First-principles data

Si dangling bond (backed by three O) with added NH2 near the interface of SiO2 on Si(110), d_int = 4.3 Å (in a-SiO2, from interface #2); r²SCAN (remark: one site in one model; the site was built around H, so may be tight; a lower structure may be missing; not checked against measurements); passivation reaction energy (negative if exothermic) exchanging atoms with N2 molecules and H2 molecules at a Fermi level at mid-gap of Si: -3.30 eV; energy of the passivation reaction consuming NH3 and liberating 1/2 H2, for a Fermi level in the middle of the Si gap (negative values exothermic): -2.31 eV
an O vacancy with added NH near the interface of amorphous HfO2 on monolayer WS2, 1.1 Å into the amorphous HfO2 from interface 1; HSE06+D3(BJ) (remark: one site in one model; the defect moves or rebonds away from this site; a lower structure may be missing; not checked against measurements); passivation reaction energy (negative if exothermic) exchanging atoms with N2 molecules and H2 molecules (Fermi level at mid-gap of monolayer WS2): 0.72 eV; passivation reaction energy (negative if exothermic) from NH3, releasing H2 (Fermi level at mid-gap of monolayer WS2): 1.83 eV